Simulation summary

Calculations on an O atom (in CHO2; bonded to C, and to 2 La of the surface; accepting an H bond from O) of the adsorbed product of the step OH* + HCOOH → O2CH* + H2O on hydroxylated (0001) slab of hexagonal La2O3 (OH coverage: 10.0 nm⁻²) (0.83 nm⁻² coverage) with r2SCAN ΔSCF on r2SCAN+rVV10 geometries (remark: its lab check passed, but had no case like this; one of several forms of this termination; the surface is metastable, as it has a lower form; the product may have lower forms; a little less sure, as it converged slowly) yield an O 1s BE (vs. E_vac of the adsorbate-free surface, one-point calibration to experiment) of 535.89 eV.
Calculations on the band of the antisymmetric C-H stretch of CH3 bonded to N (one mode per cell) at the reacting site after the step Ge-H* + Hf(NEtMe)4 → Ge-NEtMe* + HfH(NEtMe)3 on Ge(100)-(2×1), with one H on each dimer atom (1.3 nm² cell) with PBEsol (remark: the product may have lower forms) yield an ω_harm of 3003 cm-1.
With HISS, we obtain for In_Hf point defect close to the interface of amorphous HfO2 on amorphous InGa3Zn2O8 (layer: amorphous HfO2, distance from interface 2: 5.7 Å, bonded atoms: 7 O) (remark: one site in one model; a metastable level in HSE06; involves a charge at which the stack's own anions bond to each other; not converged with the cell's size; the same calculation in HSE06 missed its lab check) a Fermi level above the amorphous InGa3Zn2O8 VBM at which charge states +1 and 0 have equal formation energy of 2.09 eV.
With r2SCAN+rVV10, we obtain for interstitial C at the coincidence interface of Si-terminated CoSi2(111) with two sheets of graphene (1.10 nm² per solute atom, 3:7 coincidence of surface unit cells, 10.9° in-plane rotation, strain in graphene of 0.1% and 0.1%) (remark: the same calculation in r2SCAN missed its lab check; an idealized interface, with no sites tried inside the graphene; it's nearly two separate defects in one place; on the faces it's nearly two separate defects) a solute-induced change in the work of separation per unit area (solute on the graphene fracture surface) of 0.77 J/m^2.
With r2SCAN+rVV10, we obtain for MeOH adsorbed on hydroxylated α-Al2O3(0001), with 5.1 terminal OH and 5.1 bridging OH per nm² (molecular adsorption, coverage 0.73 nm⁻²) (remark: a bond of the surface opens) a surface preparation energy (distortion to the adsorption geometry) of 1.02 eV, an E(adsorbate in adsorbed geometry) − E(relaxed free adsorbate) of 0.05 eV, a ΔE_int of the deformed adsorbate and slab of -2.21 eV, a ΔEc,nl on adsorption (nonlocal dispersion term) of -0.25 eV, an adsorption-induced change in zero-point energy of 0.10 eV and a harmonic wavenumber of the highest-frequency adsorbate mode of 3369 cm-1.
With DD-r2SCAN + one-dimensional multiphonon theory with HSE06 coupling, we obtain for Zn-site vanadium in zinc(II) oxide (M_tot = 1 μ_B at q = +2, M_tot = 2 μ_B at q = +1) (remark: from an extrapolated curve; other routes probably dominate; such values missed their lab check badly, and real capture can be far faster) an electron capture cross-section σn at 300 K via direct multiphonon emission, defect charge q = +2 before capture of 1e-16 cm².
Calculations on an In atom (bonded to 5 O; 3.26 Å from the defect) at interstitial H (charge +1; as a hydroxyl; nearest metals Zn at 2.3 Å, Zn at 2.4 Å, Zn at 2.6 Å, In at 2.8 Å and Zn at 3.0 Å) in amorphous indium gallium zinc oxide with an atomic ratio of In:Ga:Zn = 5:1:3 with LAK on r2SCAN geometries (remark: such values missed their lab check, which had only other elements; a learned potential made the glass) yield a ¹¹⁵In quadrupolar coupling constant C_Q of -217 MHz.
Calculations on a Ti atom (in C9H21O3Ti; bonded to 3 O, and to 2 O of the surface) of the adsorbed product of the step Ti(OiPr)4 → Ti(OiPr)3* + OiPr* on bare monoclinic HfO2(-111) (coverage 0.76 per nm²) with r2SCAN ΔSCF on r2SCAN+rVV10 geometries (remark: not checked against measurements; the product may have lower forms; less sure, as electrons probably drifted into a level that the hole pulls down; less sure for a transition metal in a compound) yield a core-level Ti 2p3/2 binding-energy shift (relative to Ti bonded to 4 O in gaseous Ti(OiPr)4) of 0.54 eV and a final-state (screening) part of the Ti 2p3/2 shift (relative to Ti bonded to 4 O in gaseous Ti(OiPr)4) of -1.30 eV.
Calculations on the etch step *Ta + *OH + HCl(g) + H2O(g) → *Ta-Cl + H2O(g) + H2O(g) (HCl turning OH into H2O, with H2O as the proton's relay) on a-Ta2O5 (4.7 OH/nm²) (site Ta initially bonded to O at 1.90, 1.90, 1.90, 2.04, 2.09 and 2.10 Å, 1.27 nm² cell) with HSE06-D3(BJ)//r2SCAN+rVV10 (remark: not checked against measurements; one patch of a glass that a learned potential made; the surface is metastable, as it has a lower form) yield a co-adsorption energy of the two reactant molecules (negative if bound) of -1.17 eV, a reaction energy from separated reactants to separated products of 0.68 eV, a reaction energy from separated reactants to separated products at the most favorable site found of -0.54 eV and a ΔE_rxn from isolated reactants to adsorbed products (before desorption) of -1.11 eV.
Calculations on the (C_N–C_N) defect complex in aluminum nitride (charge +3, spin 1/2, about Cs symmetry, nucleus: Al with 3 N at 1.81 to 2.19 Å, 2 C at 1.93 to 2.24 Å and 2 Al at 2.61 Å, 2.24 Å from the atom with the most spin) with DD-PBE0 on HSE06 geometries (remark: the isotropic part lacks core polarization) yield a ²⁷Al isotropic hyperfine coupling constant of 147 MHz and an axial part b of the aluminum-27 hyperfine interaction (A∥ = A_iso + 2b) of 15.0 MHz.
Calculations on a Nb_Si center in 4H-silicon carbide (4H polytype, charge -1, spin 1, on the quasi-cubic site of Si, about C3v symmetry, nucleus: Si with 4 C at 1.84 to 1.92 Å, 2.9 Å from the atom with the most spin, mean of 3 alike) with PBEsol on HSE06 geometries yield a N↑ − N↓ in the atom's Voronoi cell of 0.046 electrons.
Calculations on an isolated slab with 5 metal-atom layers built from bulk P42/nmc ZrO2 in the (101) orientation (indexed with a = 3.6 Å, b = 3.6 Å, c = 5.2 Å, clean slab biaxially strained by +3%) with r2SCAN+rVV10 (remark: not checked against measurements; it may have no barrier to the lower form; only metastable) yield an E − E_min (E_min: lowest energy found for this film) of 5 meV per cation.
Calculations on loss of one H from BH2OC(CH3)(CHC(CH3)(O))* to form BHOC(CH3)(CHC(CH3)(O))* and H* on rhodium (100) with harmonic transition-state theory on r2SCAN+rVV10//rev-vdW-DF2 (remark: the same calculation in rev-vdW-DF2 missed its lab check on barriers; a bond is so stretched that an adsorbate may be little more than its pieces) yield a log10 of the reverse rate constant in s⁻¹ at 300 °C, per site at unit coverages of 6.2.
Calculations on the band of the Si-O stretch of O bonded to Mo and Si (mixed with the antisymmetric Mo-O stretch of O bonded to Mo and Si; one mode per cell) at the reacting site after the step O-H* + O-MoOCl3* → (O)2MoOCl2* + HCl (earlier: MoOCl4 binds at O-H and loses Cl as HCl) on amorphous SiO2 with a surface OH density of 4.1 nm⁻² (in-plane cell area of 1.5 nm²) with PBEsol (remark: not checked against measurements; one small patch, and a learned potential made the glass; another conformer than in r2SCAN+rVV10; the product may have lower forms; rough, from few k-points) yield a per-cell infrared absorption intensity summed over x and y in the surface plane of 610 km/mol.
Calculations on Ga on Mo's site at the ⟨100⟩ edge dislocation in Mo (Im-3m) (Burgers vector ⟨100⟩, line along ⟨011⟩, glide plane (011), one defect per 8.9 Å of line) with r2SCAN on PBEsol geometries (remark: this method missed its lab check in other metals) yield a dislocation binding energy Eb (Eb > 0 means attraction) of 1.28 eV.
With rev-vdW-DF2, we obtain for CoCp2 adsorbed on Co/Si-terminated CoSi(100) precovered with 6.4 Cl per nm² (in-plane cell area 1.56 nm²) (remark: this method missed its lab check on clean surfaces; includes a transfer of charge that depends on the cell, and is probably overstated) a chemisorption or physisorption energy (negative if bound) of -2.21 eV.
Calculations on the etch step (*Si)2SiBr2 + Br(g) → (*Si)SiBr3 + *Si• (Br• breaking the Si-Si back bond; once the site has reacted with 1 Br2) on Si(100)-(2×1), with one Br on each dimer atom (1.18 nm² cell) with HSE06-D3(BJ)//r2SCAN+rVV10 (remark: not checked against measurements; includes the strain of a crowded layer; one ligand starts as a bridge to another atom; other bonds change too; without the halogen atom's spin-orbit coupling) yield an E(product) − E(separated reactants) of -1.39 eV.
Calculations on an As vacancy near the interface of pseudomorphic In0.5Al0.5As on In0.5Ga0.5As(001) (9.5 Å into the In0.5Ga0.5As from interface 2, at a site bonded to 2 Ga + 2 In) with HSE06 (remark: one site in one model; one charge is only metastable; the defect moves or rebonds away from this site; not converged with the cell's size; this method missed its lab check) yield an ε(-2/-3) − E_VBM, In0.5Al0.5As of 1.2 eV and a (-2/-3) charge transition level below the CBM of In0.5Al0.5As of 0.13 eV.
Calculations on a freestanding 4.96 nm thick membrane with (010) surface orientation, made of titanium disilicide (Cmcm, No. 63) ([100] transport at 300 K, 36 atomic layers, two Si-terminated surfaces with an as-cut outer Si–Ti interlayer distance of 1.99 Å) with PBEsol on rescaled r2SCAN geometries (remark: not checked against measurements) yield a ballistic conductance per unit width G/W of 24.4 G₀/nm, a ballistic electrical conductance divided by cross-section area of 0.383 ×10¹⁵ S/m², a ballistic conductance per unit area relative to bulk of 1.01 and a conductivity normalised by its bulk value at the same constant τ of 0.925.
Calculations on the transition state of the gas-phase protolysis MoO2Cl2 + HBr → MoO2BrCl + HCl (singlet path) with ωB97X-D3(BJ) yield a distance between the Mo and Cl atoms of the bond being broken of 2.49 Å, a Mayer bond order for the Mo-Cl bond being cleaved of 0.64, a distance between the H and Br atoms of the bond being broken of 1.62 Å, a Mayer bond order for the H-Br bond being cleaved of 0.55, a forming Mo–Br bond length of 2.68 Å and a Mayer bond order of the incipient Mo···Br bond of 0.59.
Calculations on splitting of Si(OH)3–CH3 (a cluster mimicking low-k organosilica) at the Si–C bond by HF2⁻ under aqueous conditions (no additional explicit H2O molecules, 1 mol/L etchant, associative route) with ωB97M-V/SMD//B3LYP-D4 (remark: this method missed its lab check; B3LYP-D4 and ωB97M-V disagree, so the saddle may be misplaced; with so few waters the barrier may be far off) yield a Gibbs free energy of activation ΔG‡ at 25 °C for the greatest climb from the reactants or any previously reached minimum of 141.3 kJ mol⁻¹, a log₁₀(k_TST/s⁻¹) per bond (25 °C, [etchant] = 1 M) of -12.0 and a common logarithm of the per-bond second-order rate constant k2 in L mol⁻¹ s⁻¹ (Eyring theory, 25 °C, infinite dilution) of -11.0.
Calculations on an O atom (bonded to 1 In and 2 Zn; 2.86 Å from the defect) at an O vacancy (charge 0; the missing O was bonded to 1 In, 1 Ga and 2 Zn; nearest metals Zn at 1.6 Å, Zn at 1.6 Å, In at 2.0 Å, Ga at 2.3 Å and Zn at 3.3 Å) in amorphous indium gallium zinc oxide with an atomic ratio of In:Ga:Zn = 2:1:3 with r²SCAN (remark: such values missed their lab check; a learned potential made the glass) yield an electric quadrupole coupling constant C_Q of the O-17 nucleus of 4.19 MHz and an EFG tensor asymmetry of 0.15.
With optB88-vdW//rev-vdW-DF2, we obtain for the elementary step Ni(CO)2* + * → Ni(CO)* + CO* on Al-terminated NiAl(100) (remark: this method puts whole depositions too far uphill) a reaction energy for separately adsorbed reactants and products of -0.36 eV.
Calculations on Cr on Si's site in zinc-blende SiGe (F-43m) (an ordered alloy, charge -1, spin 3/2, about C3v symmetry, nucleus: Cr with 4 Ge at 2.45 to 2.46 Å, part of the defect and with the most spin) with HSE06 (remark: transition-metal guests' couplings missed their lab check; may be spin-contaminated; the orbital term is left out, and may be large) yield a ⁵³Cr isotropic hyperfine parameter a of 10.8 MHz and an anisotropic hyperfine constant b of ⁵³Cr (A∥ = a + 2b) of -3.90 MHz.
Calculations on the Pt(111)/wz-AlN(0001)/Pt(111) heterostructure under short-circuit conditions (8 cation planes thick, fcc Pt strained to fit the film, abrupt single-domain model, with 1/3 H added for each outermost cation at its top interface, polarized toward the top interface) with PBEsol on r2SCAN+rVV10 geometries (remark: the same calculation in HSE06 missed its lab check; an electrode reconstructed) yield a conduction-band offset from the electrode Fermi level (P away from the interface) of 2.99 eV, a Φn (P pointing toward the interface) of 2.86 eV, a p-type Schottky barrier with polarisation pointing away from the interface of 1.22 eV and a depth of the valence-band maximum below the electrode Fermi level (P toward the interface) of 1.35 eV.
With r²SCAN, we obtain for substitutional Na on the W site in amorphous W39Si23N38 (average over sites) (remark: a learned potential made the glass) a net Bader charge of Na of 0.79 e, a volume enclosed by the zero-flux surfaces around Na of 7.0 Å3, a magnetic moment on Na of 0 Bohr magnetons and a distance from Na to its nearest neighbor of 2.21 Å.
Calculations on HF-mediated In–P bond scission in the InP model cluster In(OH)2(H2O)-PH2 in water (pathway with the entering group first bound to the metal, at 1 M etchant with 4 more explicit waters) with LC-ωPBE-D3(BJ)/SMD//B3LYP-D4 (remark: this method missed its lab check; the change with temperature is unreliable; the metal has fewer neighbors than in many solids, so may react far more easily than its film; the metal may hold too few waters; ωB97M-V's barriers on metals are below measured ones) yield a log₁₀(k_TST/s⁻¹) per bond (80 °C, [etchant] = 1 M) of 3.1.
With a mean-field microkinetic model on RPBE//rev-vdW-DF2 (worse than guessing on published processes), we obtain for thermal ALD of W on W(110) using WF6 and Zn(C2H5)2 (doses: 10 Pa for 2 s then 100 Pa for 10 s, with 5 s purges) (remark: this model missed its lab check; no growth of W, with solid WC favoured; that may be false, as this functional puts deposition too far uphill) a net W GPC at 100 °C of 0.071 atoms/nm².
With HSE06, we obtain for polar Pca21 ZrO2 containing 12.5 Al atoms per 100 cation sites and 3.12 compensating vacancies per 100 O sites (dopants successively filling adjacent cation sheets normal to [001]) (σ = 0, Zr28Al4O62 supercell) (remark: the polar phase is strongly distorted) a tr(ε^S)/3 (static, relative) of 26.2, a long-axis (a) static dielectric constant, strain-clamped of 20.0, a κ along b (static, fixed strain) of 27.6 and an ε33^S (static, polar axis c) of 31.0.
With r²SCAN, we obtain for a Zn atom (bonded to 4 O; 3.12 Å from the defect) at interstitial H (charge -1; as a hydroxyl; nearest metals Zn at 2.4 Å, Zn at 2.4 Å, Zn at 2.5 Å, Zn at 2.6 Å and Zn at 2.6 Å) in amorphous In-Zn oxide (In:Zn = 1:5) (remark: not checked against measurements; a learned potential made the glass; it may ionize in a larger cell; metals trap two of the electrons, and in HSE06 such forms are almost never as stable as charge +1; includes a lasting rearrangement of the glass; without the cell's charged background, about 0.2 eV higher per unit of positive charge; with the core hole its sign may differ) an initial-state ΔBE(Zn 1s) vs. the Zn mean in the defect-free film of 0.27 eV and a Zn 1s BE shift (initial state only, same atom, defective minus pristine) of 0.09 eV.
Calculations on the wet-etch step in which HF and H3O⁺ in water jointly break the Si-Ge bond of the SiGe cluster model SiH3-GeH3 (direct mechanism with no adduct intermediate, 3 additional explicit waters, preformed etchant complex at 1 mol/L) with DLPNO-CCSD(T)/CBS//B3LYP-D4 plus ωB97M-V/SMD solvation (remark: this method missed its lab check) yield a relative Gibbs energy of the pre-reactive complex (25 °C, separated reactants as zero) of 32.3 kJ mol⁻¹, a relative Gibbs energy of the TS at 25 °C (Si-F formation, Si-Ge cleavage and 3 H transfers, separated reactants = 0) of 127.3 kJ mol⁻¹ and a G(product complex) − G(separated reactants) at 25 °C of -54.8 kJ mol⁻¹.
Calculations on P on In's site next to P on In's site in zinc-blende InP (F-43m) (charge -1, spin 1/2, about C1 symmetry, nucleus: In with 4 P at 2.55 to 2.57 Å, 3.74 Å from the atom with the most spin) with PBEsol on HSE06 geometries (remark: this charge is never the stable one; the isotropic part lacks core polarization) yield an A_iso(¹¹⁵In) of 260 MHz and an anisotropic ¹¹⁵In hyperfine interaction constant b (A∥ = a + 2b) of 5.82 MHz.